Computed values

Crystal, Symmetry, Functional, Result
Sm2HfS5, Pnma, r2SCAN, average Bader volume of Sm 17.1 Å3; average Bader volume of Hf 12.2 Å3; average Bader volume of S 24.2 Å3
Li2HgGeF8, C2/m, r2SCAN, average Bader volume of Li 3.3 Å3; average Bader volume of Hg 18.8 Å3; average Bader volume of Ge 5.4 Å3; average Bader volume of F 14.0 Å3
In2IrO6, P42/mnm, r2SCAN, average Bader volume of In 11.8 Å3; average Bader volume of Ir 10.8 Å3; average Bader volume of O 12.7 Å3
MoMn3Pt12, P4/mmm, r2SCAN, average Bader volume of Mo 12.0 Å3; average Bader volume of Mn 9.7 Å3; average Bader volume of Pt 16.6 Å3
Eu6IO12, R-3, r2SCAN, average Bader volume of Eu 15.8 Å3; average Bader volume of I 8.8 Å3; average Bader volume of O 14.6 Å3
NaCl-type HoPo, -, r2SCAN+rVV10, average Bader volume of Ho 19.0 Å3; average Bader volume of Po 41.8 Å3
Ti10Ga3Sb3, P-62m, r2SCAN, average Bader volume of Ti 12.9 Å3; average Bader volume of Ga 22.7 Å3; average Bader volume of Sb 27.8 Å3
Sc3Co2, P-3m1, r2SCAN, average Bader volume of Sc 12.8 Å3; average Bader volume of Co 25.5 Å3
Y3IrSn3, C2/m, r2SCAN, average Bader volume of Y 17.3 Å3; average Bader volume of Ir 28.6 Å3; average Bader volume of Sn 31.6 Å3
ZrHTeBr, R3m, r2SCAN+rVV10, average Bader volume of Zr 13.1 Å3; average Bader volume of H 6.2 Å3; average Bader volume of Te 35.1 Å3; average Bader volume of Br 30.4 Å3
HfGeCl6, P-31c, r2SCAN+rVV10, average Bader volume of Hf 11.5 Å3; average Bader volume of Ge 15.9 Å3; average Bader volume of Cl 30.8 Å3
Mg3Pt2Ag, P4/mmm, r2SCAN, average Bader volume of Mg 5.5 Å3; average Bader volume of Pt 27.4 Å3; average Bader volume of Ag 26.9 Å3
Ru3PtAl4, R-3m, r2SCAN, average Bader volume of Ru 21.5 Å3; average Bader volume of Pt 23.3 Å3; average Bader volume of Al 4.8 Å3
RbTmS2, R-3m, r2SCAN+rVV10, average Bader volume of Rb 26.6 Å3; average Bader volume of Tm 14.5 Å3; average Bader volume of S 31.5 Å3
UNb3O10, Fddd, r2SCAN+U, average Bader volume of U 16.4 Å3; average Bader volume of Nb 9.0 Å3; average Bader volume of O 14.7 Å3
Sc6ZnP2, P-62m, r2SCAN, average Bader volume of Sc 13.9 Å3; average Bader volume of Zn 32.3 Å3; average Bader volume of P 30.6 Å3
YCdZn, P-62m, r2SCAN, average Bader volume of Y 17.2 Å3; average Bader volume of Cd 25.5 Å3; average Bader volume of Zn 22.8 Å3
BaCd2(AsO4)2, R-3, r2SCAN, average Bader volume of Ba 24.2 Å3; average Bader volume of Cd 14.0 Å3; average Bader volume of As 7.8 Å3; average Bader volume of O 14.4 Å3
FrYZnTe3, Cmcm, r2SCAN+rVV10, average Bader volume of Fr 43.6 Å3; average Bader volume of Y 16.2 Å3; average Bader volume of Zn 16.5 Å3; average Bader volume of Te 47.3 Å3
C10H11NO3S, P-1, r2SCAN+rVV10, average Bader volume of C 9.5 Å3; average Bader volume of H 6.2 Å3; average Bader volume of O 18.3 Å3; average Bader volume of N 11.7 Å3; average Bader volume of S 5.6 Å3
Zr2N, I41/amd, r2SCAN, average Bader volume of Zr 18.2 Å3; average Bader volume of N 12.8 Å3
Mo2CrSi, P42/mmc, r2SCAN, average Bader volume of Mo 14.7 Å3; average Bader volume of Cr 11.3 Å3; average Bader volume of Si 15.0 Å3
TaP4S5Cl5, P-1, r2SCAN+rVV10, average Bader volume of Ta 11.0 Å3; average Bader volume of P 18.1 Å3; average Bader volume of S 27.3 Å3; average Bader volume of Cl 29.7 Å3
ordered SnSe1.5S0.5, Pm, r2SCAN+rVV10, average Bader volume of Sn 16.1 Å3; average Bader volume of Se 30.8 Å3; average Bader volume of S 28.5 Å3
ZrAgAu, P21/m, r2SCAN, average Bader volume of Zr 14.5 Å3; average Bader volume of Ag 18.9 Å3; average Bader volume of Au 22.8 Å3
Mg2InAl, R-3m, r2SCAN, average Bader volume of Mg 8.0 Å3; average Bader volume of In 34.9 Å3; average Bader volume of Al 34.4 Å3
Ta2VC2, C2/m, r2SCAN, average Bader volume of Ta 13.3 Å3; average Bader volume of V 11.2 Å3; average Bader volume of C 11.2 Å3
PbSeCl, C2/m, r2SCAN+rVV10, average Bader volume of Pb 25.8 Å3; average Bader volume of Se 29.4 Å3; average Bader volume of Cl 31.8 Å3
hexagonal CdTe, -, r2SCAN+rVV10, average Bader volume of Cd 24.5 Å3; average Bader volume of Te 44.7 Å3
Li2ThGeSe4, P2/m, r2SCAN, average Bader volume of Li 4.2 Å3; average Bader volume of Th 21.7 Å3; average Bader volume of Ge 18.5 Å3; average Bader volume of Se 35.3 Å3
Ni2TiSn, P63/mmc, r2SCAN, average Bader volume of Ni 14.4 Å3; average Bader volume of Ti 10.6 Å3; average Bader volume of Sn 18.8 Å3
AgNiPd2O6, C2/m, r2SCAN+U, average Bader volume of Ag 20.8 Å3; average Bader volume of Ni 7.9 Å3; average Bader volume of Pd 11.2 Å3; average Bader volume of O 12.8 Å3